Calculated properties

| formula | symmetry | case | method | N(E<sub>F</sub>) [states/(eV atom)] |
|---|---|---|---|---|
| tetragonal Pt<sub>2</sub>Si (diplatinum silicide) | I4/mmm, No. 139 | self-supporting film (orientation (112), thickness 0.2 nm), 1-atom-thick layer | RPBE on rescaled r2SCAN geometries | 0.428 |